Simulation summary

Crystal & Case & Functional & Remark & A_iso(¹³⁹La) [MHz] & Anisotropic HF constant b of ¹³⁹La (defined by A∥ = a + 2b) [MHz] \\
\hline
hexagonal lanthanum oxide & hydrogen-nitrogen pair (H_i–N_O), charge -1, spin 1/2, on the O site with 6 La at a mean 2.73 Å, about C3v symmetry, nucleus: La with 7 O at 2.30 to 2.78 Å, 4.6 Å from the atom with the most spin, mean of 3 alike & HSE06 & hardly checked against measurements for such a metal; this charge is never the stable one; the orbital term is left out, and may be large; the isotropic part lacks core polarization & 16.6 & -0.30 \\